First-principles data

Formula & Symmetry & Case & Method & Atomic volume [Å3/atom] \\
\hline
rhombohedral AgCu & R-3m, rhombohedral & +0.75% strain applied along the [0001] axis & SCAN+rVV10 & 14.3 \\